Simulation summary

## barium platinum phosphide (Ba4PtP), film, in (001) orientation,, thickness: approx. 10 Å, indexing: ordered cell, substitution: Au for outermost Pt
hybrid DFT (HSE06) results
vacuum work function: 2.3 eV

## tetragonal uranium copper arsenide (U2Cu4As5) (I4/mmm, no. 139), (101)-oriented surface, film 11.7 angstroms in thickness
DFT (LDA) results
vacuum work function: 4.5 eV

## platinum, (111)-oriented surface, film 9.0 angstroms in thickness
DFT-PBEsol results
vacuum work function: 5.8 eV
experiment: work function 5.7 eV (single crystal, (111) face, photoemission)

## tetragonal Hf4NbC2N3 (I4mm, no. 107), (110)-oriented surface, film 4.5 angstroms in thickness
DFT (r2SCAN) results
vacuum work function: 3.1 eV

## cubic intermetallic HfIrSn (F-43m, no. 216), (110)-oriented surface, film 11.1 angstroms in thickness
vdW-DF-cx results
vacuum work function: 4.3 eV

## intermetallic YRhZn, film, in (10-10) orientation,, thickness: approx. 12 Å, indexing: ordered cell, substitution: Co for outermost Rh
HISS+SOC results
vacuum work function: 3.0 eV

## rhombohedral manganese zinc carbide (Mn2ZnC) (R3m, no. 160), (11-20)-oriented surface, film 4.2 angstroms in thickness
DFT-PBEsol results
vacuum work function: 4.3 eV

## intermetallic Ti3Mo2, film, in (0001) orientation,, parent-cubic {111} orientation, thickness of about 9 Å, with replacement of the outermost titanium by niobium
hybrid DFT (HSE06) results
vacuum work function: 3.7 eV

## intermetallic Y3Sc2, film, in (001) orientation,, ~8 Å thick ({11-21} of the parent hexagonal lattice)
DFT (LDA) results
vacuum work function: 3.3 eV

## monoclinic hafnium zirconium vanadium selenide (Hf2Zr2VSe10) (C2/m, no. 12), 2D form, 2L
optB88-vdW results
vacuum work function: 5.8 eV

## trigonal intermetallic Ni2AgIn2 (P-3m1, no. 164), (0001)-oriented surface, film 10.4 angstroms in thickness
HISS results
vacuum work function: 4.2 eV

## intermetallic Ru4Ni3, film, in (100) orientation,, parent-cubic {221} orientation, thickness of about 8 Å, with replacement of the outermost ruthenium by iridium
optB86b-vdW results
vacuum work function: 5.1 eV